{"formula": "K6O2Te", "sg": "#162", "xc": "r2SCAN", "remark": "without LO-TO splitting", "highest optical phonon frequency at Γ [1/cm]": 312}
{"formula": "InAl5", "sg": "P4/mmm", "xc": "PBEsol", "remark": "without LO-TO splitting", "highest optical phonon frequency at Γ [1/cm]": 309}
{"formula": "RuCu", "sg": "#141", "xc": "PBEsol", "remark": "without LO-TO splitting", "highest optical phonon frequency at Γ [1/cm]": 256}
{"formula": "SnGe", "sg": "P-3m1", "xc": "vdW-DF3-opt1", "remark": "without LO-TO splitting", "highest optical phonon frequency at Γ [1/cm]": 232}
{"formula": "BeLi2Br4", "sg": "#121", "xc": "r2SCAN", "remark": "without LO-TO splitting", "highest optical phonon frequency at Γ [1/cm]": 479}
{"formula": "ordered Mg0.2Hg0.8S0.2Te0.8", "sg": "#119", "xc": "LDA", "remark": "without LO-TO splitting", "highest optical phonon frequency at Γ [1/cm]": 283}
{"formula": "BaPdTe2", "sg": "I-4m2", "xc": "r2SCAN", "remark": "without LO-TO splitting", "highest optical phonon frequency at Γ [1/cm]": 170}
{"formula": "Sr4S3Se", "sg": "P4/mmm", "case": "at 0.5 GPa", "xc": "PBEsol", "remark": "without LO-TO splitting", "highest optical phonon frequency at Γ [1/cm]": 242}